First-principles data

* Ba<sub>6</sub>ZnAl<sub>9</sub> (P3m1), H<sub>i</sub>: r²SCAN binding energy of one added H atom 0.40 eV, volume that one added H atom takes up 2.8 Å³, change of the cell's net moment with one H atom added 0.00 μB
* V<sub>2</sub>Ru (I4/mmm), H<sub>i</sub>: r²SCAN (remark: in a cell of 12 atoms) binding energy of one added H atom -0.30 eV, volume that one added H atom takes up 2.7 Å³
* hafnon (HfSiO<sub>4</sub>), H<sub>i</sub>: r²SCAN binding energy of one added H atom -3.33 eV, volume that one added H atom takes up 2.2 Å³, change of the cell's net moment with one H atom added 1 μB
* NiGaSi (F-43m), H<sub>i</sub>: r²SCAN (remark: in a cell of 12 atoms, sensitive to the k-mesh) binding energy of one added H atom -0.99 eV